Crystal, Symmetry, Case, Functional, Average DOS within approximately ±0.2 eV of the Fermi level [states/eV per atom], Mean carrier speed at the Fermi energy [10⁵ m/s], Largest local spin magnetic moment μ_spin [μB], measured
MnHg, P4/mmm, on the lattice of PdHg, PBEsol+SOC, 0.937, 3.726, 3.626, "unstrained MnHg (Pm-3m): ordered moment 3.7 μB (powder, for Mn, neutron diffraction)"